Crystal & Symmetry & Theory & Result \\
\hline
BaMg(SeO4)2 & R-3 & DFT (r2SCAN) & electron effective mass m* 0.57 m_0 \\
Ce2PuS6 & Immm & r2SCAN shifted to the HSE06 gap & long-wavelength index of refraction 3.25; high-frequency dielectric constant ε∞ 10.5; refractive index at a wavelength of 589 nm 4.57; Δn(λ → ∞) 0.022; optical birefringence at 589 nm 0.311; direct absorption edge (α = 1 μm⁻¹) 1.70 eV \\
Zr4CN3 & R-3m & DFT (r2SCAN) & Zr 4d electron count per atom (filled states) 2.5; band center ε_4d − EF of occupied Zr states -4.14 eV; C 2p electron count per atom (filled states) 3.3; band center ε_2p − EF of occupied C states -3.44 eV; N 2p electron count per atom (filled states) 4.2; band center ε_2p − EF of occupied N states -5.13 eV \\
NaAu2O4 & I41/a & hybrid DFT (HSE06) & largest magnitude of the magnetisation integrated over one O-centred atomic sphere 0.17 μ_B; largest magnitude of the magnetisation integrated over one Au-centred atomic sphere 0.12 μ_B \\
MnPd8Al2 & C2/m & DFT (r2SCAN) & formation energy from the elements -0.6 eV atom⁻¹ \\
TiFePd6 & P4/mmm & DFT (r2SCAN) & stiffness coefficient c11 260 GPa; stiffness coefficient c12 155 GPa; stiffness coefficient c13 159 GPa; stiffness coefficient c33 257 GPa; stiffness coefficient c44 111 GPa; stiffness coefficient c66 110 GPa \\
KMnF4 & P21/c & r2SCAN+U & minimum manganese–fluorine bond distance d_min 1.82 Å; minimum potassium–fluorine bond distance d_min 2.65 Å \\
Hf2CoCu & Fm-3m & DFT (r2SCAN) & magnetic moment per atom 0.1 μB/atom \\
FeCo & Imma & DFT (r2SCAN) & mean Bader basin volume V_Bader of Fe 11.1 Å³; mean Bader basin volume V_Bader of Co 11.7 Å³ \\
NaTl2AgF6 & R3 & DFT (r2SCAN) & F 2p electron count per atom (filled states) 5.6; occupied F 2p band centre relative to the VBM -3.29 eV \\
WCrFe & Imma & DFT (r2SCAN) & magnitude of the spin contribution to the chromium magnetic moment in the presence of SOC 0.82 μ_B; magnitude of the spin contribution to the iron magnetic moment in the presence of SOC 2.07 μ_B \\
NiPd4Zn3 & P4/mmm & DFT (r2SCAN) & formation energy from the elements -0.4 eV atom⁻¹ \\
Ta3SeBr4Cl3 & P3m1 & r2SCAN+rVV10 shifted to the HSE06 gap & computed offset of the absorption onset above the band gap 0.00 eV; direct absorption edge (α = 10 μm⁻¹) 1.81 eV; direct optical absorption coefficient α at λ = 589 nm 6.7 per μm; photovoltaic efficiency limit of a 0.5 μm film from direct optical transitions 25.8 % \\
RhGaSb & F-43m & DFT (r2SCAN) & bulk modulus B0 124 GPa \\
La3BiSb2 & Immm & r2SCAN+rVV10 & La 5d partial density of states at the Fermi level per eV per La atom 0.068; La 4f partial density of states at the Fermi level per eV per La atom 0.019; Bi 6s partial density of states at the Fermi level per eV per Bi atom 0.00; Bi 6p partial density of states at the Fermi level per eV per Bi atom 0.073; Sb 5s partial density of states at the Fermi level per eV per Sb atom 0.00; Sb 5p partial density of states at the Fermi level per eV per Sb atom 0.059 \\
Pd3Pt2Au4 & C2/m & DFT (r2SCAN) & formation energy from the elements 0.0 eV atom⁻¹ \\
Cu2AuZn2 & P4/mbm & DFT (r2SCAN) & real relative permittivity (n² − k²) at 633 nm -3.6; ε″(633 nm) 20 \\
Cs3WF7 & P4/mbm & r2SCAN+U shifted to the HSE06 gap & long-wavelength index of refraction 1.57; high-frequency dielectric constant ε∞ 2.47; refractive index at a wavelength of 589 nm 1.59; Δn(λ → ∞) 0.002; optical birefringence at 589 nm 0.003; direct absorption edge (α = 1 μm⁻¹) 5.94 eV \\
Y2IrAu & Fm-3m & DFT (r2SCAN) & plasma energy 5.73 eV; rms Fermi velocity ⟨v_F²⟩^(1/2) 7.17 ×10⁵ m/s; electrical resistivity times electron MFP 11.1 ×10⁻¹⁶ Ω m² \\
NaCuNpCl6 & P-31c & r2SCAN+U+rVV10 & magnetisation μ0M 0.16 T \\
La4O4ICl3 & P4mm & hybrid DFT (HSE06) & computed bandgap energy 4.8 eV \\
Ag4ClF3 & Pmmn & DFT (r2SCAN) & average net Bader charge per Ag atom 0.71 e; average net Bader charge per Cl atom -0.55 e; average net Bader charge per F atom -0.77 e \\
LaTcSiN & P4/nmm & DFT (r2SCAN) & ρ × λ (worst axis) 88.2 ×10⁻¹⁶ Ω m² \\
CrSbSe2 & R-3m & DFT (r2SCAN) & position of the reflectivity dip 470 nm; R at the reflectance dip 42 % \\